Simulation summary

With r2SCAN, we obtain for tristrontium aluminate (I4/mmm) a number of electrons in occupied 3p states per Al atom of 0.7, an Al 3p-band center vs. VBM (occupied states) of -4.02 eV, a number of electrons in occupied 2p states per O atom of 5.3 and an O 2p-band center vs. VBM (occupied states) of -2.59 eV.

With r2SCAN, we obtain for Li4Ra3P4 (Immm) a number of electrons in occupied 3p states per P atom of 4.7 and a P 3p-band center vs. VBM (occupied states) of -1.68 eV.

With r2SCAN, we obtain for Li3Pr2(BO3)3 (P21/c) a number of electrons in occupied 5d states per Pr atom of 1.1, a Pr 5d-band center vs. VBM (occupied states) of -2.96 eV, a number of electrons in occupied 2p states per B atom of 1.0, a B 2p-band center vs. VBM (occupied states) of -4.25 eV, a number of electrons in occupied 2p states per O atom of 5.0 and an O 2p-band center vs. VBM (occupied states) of -2.49 eV.

Calculations on Ag5Au2Ga2 (C2/m) with r2SCAN yield a number of electrons in occupied 4d states per Ag atom of 9.8, a DOS-weighted average of E − EF over occupied Ag 4d states of -4.86 eV, a number of electrons in occupied 5d states per Au atom of 9.7, a DOS-weighted average of E − EF over occupied Au 5d states of -4.71 eV, a number of electrons in occupied 4s states per Ga atom of 1.4 and a DOS-weighted average of E − EF over occupied Ga 4s states of -6.66 eV.

With r2SCAN+rVV10, we obtain for C16H16N2O2S (P-1) a number of electrons in occupied 2p states per N atom of 3.6, a N 2p-band center vs. VBM (occupied states) of -6.47 eV, a number of electrons in occupied 3p states per S atom of 4.4 and a S 3p-band center vs. VBM (occupied states) of -1.48 eV.

Calculations on SrIrSn5 (P4/mmm) with r2SCAN yield a number of electrons in occupied 5d states per Ir atom of 8.2, a DOS-weighted average of E − EF over occupied Ir 5d states of -3.07 eV, a number of electrons in occupied 5s states per Sn atom of 1.6, a DOS-weighted average of E − EF over occupied Sn 5s states of -7.24 eV, a number of electrons in occupied 5p states per Sn atom of 2.6 and a DOS-weighted average of E − EF over occupied Sn 5p states of -3.29 eV.

Calculations on EuPaAs2 (R-3m) with r2SCAN+rVV10 yield a number of electrons in occupied 4s states per As atom of 1.4, a DOS-weighted average of E − EF over occupied As 4s states of -10.65 eV, a number of electrons in occupied 4p states per As atom of 3.5 and a DOS-weighted average of E − EF over occupied As 4p states of -2.71 eV.

With r2SCAN, we obtain for CeRuH5 (Immm) a number of electrons in occupied 1s states per H atom of 1.1 and a DOS-weighted average of E − EF over occupied H 1s states of -4.53 eV.

With r2SCAN+U, we obtain for Na3GaCr2O6 (C2/m) a number of electrons in occupied 2p states per O atom of 5.1 and an O 2p-band center vs. VBM (occupied states) of -2.91 eV.

With r2SCAN, we obtain for BiPt3O8 (P63mc) a number of electrons in occupied 2p states per O atom of 4.8 and a DOS-weighted average of E − EF over occupied O 2p states of -4.41 eV.

With r2SCAN, we obtain for NaAtO3 (Pnma) a number of electrons in occupied 6p states per At atom of 2.1, an At 6p-band center vs. VBM (occupied states) of -4.38 eV, a number of electrons in occupied 2p states per O atom of 5.0 and an O 2p-band center vs. VBM (occupied states) of -1.69 eV.

With r2SCAN, we obtain for CsLiCeO3 (Cmcm) a number of electrons in occupied 2p states per O atom of 4.9 and an O 2p-band center vs. VBM (occupied states) of -1.17 eV.

With r2SCAN+rVV10, we obtain for NiV2Se5 (Cmcm) a number of electrons in occupied 3d states per Ni atom of 8.7, a DOS-weighted average of E − EF over occupied Ni 3d states of -2.45 eV, a number of electrons in occupied 3d states per V atom of 3.8, a DOS-weighted average of E − EF over occupied V 3d states of -2.44 eV, a number of electrons in occupied 4p states per Se atom of 4.4 and a DOS-weighted average of E − EF over occupied Se 4p states of -3.36 eV.

With r2SCAN+rVV10, we obtain for Ba6NiPd2 (C2/m) a number of electrons in occupied 5p states per Ba atom of 6.0, a DOS-weighted average of E − EF over occupied Ba 5p states of -14.23 eV, a number of electrons in occupied 3d states per Ni atom of 9.2, a DOS-weighted average of E − EF over occupied Ni 3d states of -1.39 eV, a number of electrons in occupied 4d states per Pd atom of 9.7 and a DOS-weighted average of E − EF over occupied Pd 4d states of -3.01 eV.

Calculations on Cu2AuSn (Ama2) with r2SCAN yield a number of electrons in occupied 3d states per Cu atom of 9.8, a DOS-weighted average of E − EF over occupied Cu 3d states of -3.00 eV, a number of electrons in occupied 5d states per Au atom of 9.7, a DOS-weighted average of E − EF over occupied Au 5d states of -5.33 eV, a number of electrons in occupied 5s states per Sn atom of 1.6 and a DOS-weighted average of E − EF over occupied Sn 5s states of -7.79 eV.

With r2SCAN+rVV10, we obtain for RbCuPaTe4 (P21/m) a number of electrons in occupied 4p states per Rb atom of 6.0, a DOS-weighted average of E − EF over occupied Rb 4p states of -11.77 eV, a number of electrons in occupied 3d states per Cu atom of 9.7, a DOS-weighted average of E − EF over occupied Cu 3d states of -2.96 eV, a number of electrons in occupied 6d states per Pa atom of 2.9 and a number of electrons in occupied 5f states per Pa atom of 1.8.

Calculations on BaRhIn4 (Cmcm) with r2SCAN yield a number of electrons in occupied 5p states per In atom of 2.1 and a DOS-weighted average of E − EF over occupied In 5p states of -2.55 eV.

With r2SCAN, we obtain for K8Au6O (R-3) a number of electrons in occupied 3p states per K atom of 6.0, a K 3p-band center vs. VBM (occupied states) of -13.81 eV, a number of electrons in occupied 5d states per Au atom of 9.9, an Au 5d-band center vs. VBM (occupied states) of -2.63 eV, a number of electrons in occupied 2p states per O atom of 5.4 and an O 2p-band center vs. VBM (occupied states) of -0.13 eV.

With r2SCAN, we obtain for ScPd2Ga2Sn (P-3m1) a number of electrons in occupied 3d states per Sc atom of 2.0, a DOS-weighted average of E − EF over occupied Sc 3d states of -2.34 eV, a number of electrons in occupied 4d states per Pd atom of 9.3, a DOS-weighted average of E − EF over occupied Pd 4d states of -3.55 eV, a number of electrons in occupied 4s states per Ga atom of 1.2 and a DOS-weighted average of E − EF over occupied Ga 4s states of -6.71 eV.

Calculations on Y3MgCuAu2In2 (Amm2) with r2SCAN yield a number of electrons in occupied 5s states per In atom of 1.2, a DOS-weighted average of E − EF over occupied In 5s states of -5.86 eV, a number of electrons in occupied 5p states per In atom of 2.6 and a DOS-weighted average of E − EF over occupied In 5p states of -2.52 eV.

Calculations on Ag9Au2Sb (P4/mmm) with r2SCAN yield a number of electrons in occupied 4d states per Ag atom of 9.9, a DOS-weighted average of E − EF over occupied Ag 4d states of -4.79 eV, a number of electrons in occupied 5d states per Au atom of 9.8, a DOS-weighted average of E − EF over occupied Au 5d states of -4.30 eV, a number of electrons in occupied 5s states per Sb atom of 1.8 and a DOS-weighted average of E − EF over occupied Sb 5s states of -9.50 eV.

With r2SCAN, we obtain for Cs4KHg3F12 (Im-3m) a number of electrons in occupied 5p states per Cs atom of 6.0, a DOS-weighted average of E − EF over occupied Cs 5p states of -6.18 eV, a number of electrons in occupied 3p states per K atom of 6.0, a DOS-weighted average of E − EF over occupied K 3p states of -10.89 eV, a number of electrons in occupied 5d states per Hg atom of 9.8 and a DOS-weighted average of E − EF over occupied Hg 5d states of -4.64 eV.

With r2SCAN+U+rVV10, we obtain for Tl2PbMnCl6 (P-1) a number of electrons in occupied 6s states per Tl atom of 2.0, a Tl 6s-band center vs. VBM (occupied states) of -3.47 eV, a number of electrons in occupied 6p states per Tl atom of 0.7, a number of electrons in occupied 6s states per Pb atom of 2.0, a Pb 6s-band center vs. VBM (occupied states) of -6.23 eV and a number of electrons in occupied 6p states per Pb atom of 1.3.

With r2SCAN, we obtain for CaPt5Si2 (Immm) a number of electrons in occupied 5d states per Pt atom of 9.0, a DOS-weighted average of E − EF over occupied Pt 5d states of -3.96 eV, a number of electrons in occupied 3p states per Si atom of 2.9 and a DOS-weighted average of E − EF over occupied Si 3p states of -5.11 eV.

Calculations on Y2ScGaO (P4/mmm) with r2SCAN yield a number of electrons in occupied 4d states per Y atom of 2.1, a DOS-weighted average of E − EF over occupied Y 4d states of -2.35 eV, a number of electrons in occupied 3d states per Sc atom of 1.7, a DOS-weighted average of E − EF over occupied Sc 3d states of -2.00 eV, a number of electrons in occupied 4s states per Ga atom of 1.2 and a DOS-weighted average of E − EF over occupied Ga 4s states of -6.58 eV.

With r2SCAN, we obtain for Sr2Ni3GaGe4 (P-4m2) a number of electrons in occupied 3d states per Ni atom of 8.9, a DOS-weighted average of E − EF over occupied Ni 3d states of -1.83 eV, a number of electrons in occupied 4s states per Ga atom of 1.1, a DOS-weighted average of E − EF over occupied Ga 4s states of -7.34 eV, a number of electrons in occupied 4p states per Ga atom of 2.3 and a DOS-weighted average of E − EF over occupied Ga 4p states of -4.26 eV.

With r2SCAN+rVV10, we obtain for C3H5N7O2 (Cc) a number of electrons in occupied 2p states per N atom of 3.3 and a N 2p-band center vs. VBM (occupied states) of -4.96 eV.

Calculations on Y2RuRhAl (Imm2) with r2SCAN yield a number of electrons in occupied 4d states per Y atom of 1.9, a DOS-weighted average of E − EF over occupied Y 4d states of -2.26 eV, a number of electrons in occupied 4d states per Ru atom of 7.6, a DOS-weighted average of E − EF over occupied Ru 4d states of -1.89 eV, a number of electrons in occupied 4d states per Rh atom of 8.5 and a DOS-weighted average of E − EF over occupied Rh 4d states of -2.51 eV.

Calculations on Li12Mo5O17 (P-1) with r2SCAN+U yield a number of electrons in occupied 4d states per Mo atom of 3.7, a Mo 4d-band center vs. VBM (occupied states) of -4.62 eV, a number of electrons in occupied 2p states per O atom of 5.1 and an O 2p-band center vs. VBM (occupied states) of -4.01 eV.

Calculations on Ba3CaLa2Cu6O13 (Cm) with r2SCAN+U yield a number of electrons in occupied 3d states per Cu atom of 9.2, a Cu 3d-band center vs. VBM (occupied states) of -3.90 eV, a number of electrons in occupied 2p states per O atom of 5.1 and an O 2p-band center vs. VBM (occupied states) of -2.44 eV.

Calculations on Pt9In2Sn (P4/mmm) with r2SCAN yield a number of electrons in occupied 5d states per Pt atom of 9.0, a DOS-weighted average of E − EF over occupied Pt 5d states of -3.17 eV, a number of electrons in occupied 5s states per In atom of 1.2, a DOS-weighted average of E − EF over occupied In 5s states of -6.24 eV, a number of electrons in occupied 5p states per In atom of 2.1 and a DOS-weighted average of E − EF over occupied In 5p states of -4.69 eV.

With r2SCAN, we obtain for TlH3F4 (R-3c) a number of electrons in occupied 6s states per Tl atom of 1.9, a Tl 6s-band center vs. VBM (occupied states) of -1.52 eV, a number of electrons in occupied 6p states per Tl atom of 0.3, a Tl 6p-band center vs. VBM (occupied states) of -3.48 eV, a number of electrons in occupied 1s states per H atom of 0.3 and a H 1s-band center vs. VBM (occupied states) of -6.73 eV.